Simulation summary

A (001) slab of monoclinic Ag₂B₂Se₃S (space group #5) (top layer Ag, then Se, from the bulk band edges) was studied in DFT-HSE06, where its EA equals 2.74 eV.

Within DFT-r2SCAN, a (100) slab of orthorhombic La₂Mo₂O₇ (space group #58) (top layer La, then O) is found to have a work function φ of 3.52 eV.

Within DFT-HSE06, a (001) slab of monoclinic Sr₂Mg(BO₃)₂ (space group #12) (top layer Sr, then 2 O, from the bulk band edges) is found to have a VBM depth below vacuum of 5.14 eV.

A Cu atom occupying a Zn lattice site in orthorhombic ZnSeO₃ (space group #62) was studied in r2SCAN with HSE06 band edges, where its (+1/0) thermodynamic transition level above the valence band edge equals 0.71 eV, its (+1/0) thermodynamic transition level below the conduction band edge equals 4.47 eV, its (0/-1) thermodynamic transition level above the valence band edge equals 2.71 eV and its (0/-1) thermodynamic transition level below the conduction band edge equals 2.47 eV.

A (010) slab of monoclinic MnAl₂Se₂S₂ (space group #5) (top layer half a layer of Al, then 2 Se, from the bulk band edges) was studied in DFT-HSE06, where its VBM depth below vacuum equals 7.97 eV.

An O atom occupying a Cl lattice site in tetragonal AuCl (space group #141) was studied in r2SCAN+rVV10 with HSE06 band edges, where its 0–0 transition energy for electron capture starting from charge state 0 equals 1.24 eV, its lattice relaxation energy for electron capture by the 0 charge state equals 0.10 eV, its photoluminescence peak energy for radiative recombination of a conduction-band electron with the defect in charge state 0 equals 1.15 eV and its spectral width of the emission at T = 300 K (e⁻ capture, initial q = 0) equals 0.17 eV.

Within DFT-r2SCAN, a (101̄1) slab of rhombohedral Sr₂Rh₃Ir (space group #166) (top layer half a layer of Rh, then Sr) is found to have a Δz of surface Rh (positive away from the slab center) of -0.34 Å.

Within r2SCAN+rVV10 with HSE06 band edges, an O vacancy defect in orthorhombic inverse perovskite Sr₃SiO (growth conditions giving the lowest defect formation energy) (remark: further charges may be stable) is found to have a formation energy (charge +1, Fermi level at VBM) of 0.45 eV and a formation energy (charge 0, Fermi level at VBM) of 0.92 eV.

Within DFT-r2SCAN, a (001) slab of tetragonal BaSrHf₂O₆ (space group #121) (top layer Hf₂O₄, then BaSrO₂, from the bulk band edges) is found to have a VBM depth below vacuum of 5.79 eV.

Within DFT-r2SCAN, a (001) slab of tetragonal SrCu₂(BO₃)₂ (space group #121) (top layer half a layer of Sr, then CuO) is found to have a surface LUMO depth below the bulk conduction band minimum of 0.14 eV and a mean tensile surface stress (τ_11 + τ_22)/2 of -0.9 N/m.

A Ni interstitial in tungstenite (WS₂) (space group #194) was studied in DFT-HSE06 (remark: further charges may be stable), where its spectral width of the emission at T = 300 K (e⁻ capture, initial q = +1) equals 0.23 eV.

Mg on Sc's site in Y2ScN3 (space group P-3m1) was studied in DD-RSH-CAM, where its (0/-1) thermodynamic transition level above the valence band edge equals 0.00 eV and its (0/-1) thermodynamic transition level below the conduction band edge equals 0.99 eV.

Within DFT-HSE06, a (110) slab of orthorhombic Zn₂GaO₂N (space group #36) (top layer ZnGaON, then ZnGaON, from the bulk band edges) is found to have a VBM depth below vacuum of 6.84 eV.

Within r2SCAN+U, a (010) slab of orthorhombic ZnMnSiO₄ (space group #63) (top layer half a layer of O, then Zn, from the bulk band edges) is found to have a VBM depth below vacuum of 6.93 eV.

A (101̄) slab of monoclinic SrLa₂RhO₆ (space group #14) (top layer O, then O, O and La, from the bulk band edges) was studied in DFT-r2SCAN, where its VBM depth below vacuum equals 3.80 eV.

A randomly substituted solid solution of CuGa₀.₂₅Al₀.₇₅Se₂ (space group #122) was studied in DFT-r2SCAN, where its E_mix equals 0.5 meV atom⁻¹, its solid-solution interaction parameter W equals 0.012 eV per shared site, its ρ equals 4.97 g/cm^3 and its departure of the cell volume from Vegard's law (positive if larger) equals 0.0 %.

Within DD-RSH-CAM, O on P's site in Mg3P2 (space group Ia-3) (site 24d at 0.27 0 0.25) is found to have a (+1/0) thermodynamic transition level above the valence band edge of 2.07 eV, a (+1/0) thermodynamic transition level below the conduction band edge of 0.51 eV, a (0/-1) thermodynamic transition level above the valence band edge of 2.27 eV and a (0/-1) thermodynamic transition level below the conduction band edge of 0.31 eV.

A (100) slab of monoclinic Y₂Hf₂N₃ (space group #12) (top layer Y, then N) was studied in DFT-r2SCAN, where its work function φ equals 3.26 eV.

Within r2SCAN with HSE06 band edges, a Zn atom occupying a Ga lattice site in inverse spinel MgGa₂O₄ (space group #74) (crystallographic site 4e, x/a = 0, y/b = 0.25, z/c = 0.63) (remark: further charges may be stable) is found to have a number of unpaired electrons in the 0 charge state of 1 and a number of unpaired electrons in the -1 charge state of 0.00.

Within DFT-r2SCAN, the (20-21) surface of InRu2O6 (space group P-3m1) (ending in 4 O over Ru2O2) is found to have a work function φ of 5.47 eV.

orthorhombic EuO(NO₃) (space group #39) was studied in r2SCAN+rVV10, where its local magnetic moment on Eu equals 5.96 μB.

Within DFT-r2SCAN, a (001) slab of monoclinic Ga₄TiO₈ (space group #12) (top layer O, then Ga) is found to have a surface energy of 1.27 J m-2.

Within DFT-HSE06, a (001) slab of orthorhombic BiMnGaO₅ (space group #55) (top layer half a layer of Bi₂O₂, then MnO₂, from the bulk band edges) is found to have an EA of 3.12 eV.

Within r2SCAN+rVV10, orthorhombic PtS₂ (space group #61) is found to have a depth of the monolayer conduction band minimum below the vacuum level of 3.68 eV, a layer thickness between outermost atomic planes of 1.30 Å, a layer-to-layer distance in the crystal of 3.99 Å and a shortest interatomic distance between layers of 3.47 Å.

A (101̄) slab of monoclinic Sc₆Se₅S (space group #12) (top layer Sc, then Sc₄Se₅S) was studied in DFT-r2SCAN, where its work function φ equals 2.94 eV.

Within DFT-HSE06, a Hf atom occupying an Al lattice site next to a N atom occupying an O lattice site in rhombohedral LaAlO₃ is found to have a binding energy of the complex (Hf(Al) (q = +1) + N(O) (q = +1) ⇌ (Hf(Al)-N(O)) (q = +2), isolated defects minus complex) of 0.02 eV and a binding energy of the complex (Hf(Al) (q = +1) + N(O) (q = -1) ⇌ (Hf(Al)-N(O)) (q = 0), isolated defects minus complex) of 0.44 eV.

The (010) surface of LuPS4 (space group P21/c) (ending in half a plane of S over half a plane of S, Lu, PS, 2 S, PS, Lu, 2 S, 2 S and Lu) was studied in r2SCAN+rVV10, where its mean tensile surface stress (τ_11 + τ_22)/2 equals -0.2 N/m.

Within r2SCAN with HSE06 band edges, a H interstitial in monoclinic BaV₂TeO₈ (space group #14) is found to have a number of unpaired electrons in the +1 charge state of 0.00, a number of unpaired electrons in the 0 charge state of 1 and a number of unpaired electrons in the -1 charge state of 0.00.

Within r2SCAN+rVV10, a random alloy of Hf0.952Mo0.048S2 (space group P-3m1) is found to have a formation energy from the elements of -1.74 eV/atom.

Within r2SCAN with HSE06 band edges, interstitial Ag in epsilon-Ag2V4O11 (space group C2/m) is found to have a (+1/0) thermodynamic transition level above the valence band edge of 1.87 eV and a (+1/0) thermodynamic transition level below the conduction band edge of 0.03 eV.

A Ni atom occupying a Cd lattice site in orthorhombic CdBeSe₂ (space group #33) (growth conditions giving the lowest defect formation energy) was studied in r2SCAN with HSE06 band edges (remark: further charges may be stable), where its formation energy (charge +2, Fermi level at VBM) equals 1.23 eV, its formation energy (charge +1, Fermi level at VBM) equals 0.43 eV, its formation energy (charge 0, Fermi level at VBM) equals 0.61 eV, its formation energy (charge -1, Fermi level at VBM) equals 2.50 eV and its formation energy (charge -2, Fermi level at VBM) equals 5.71 eV.

Within DFT-r2SCAN, a (010) slab of monoclinic TiO(SO₄) (space group #15) (top layer 2 O, then 2 O and Ti) is found to have an offset of occupied surface levels above the VB edge of 0.18 eV and a mean tensile surface stress (τ_11 + τ_22)/2 of 0.0 N/m.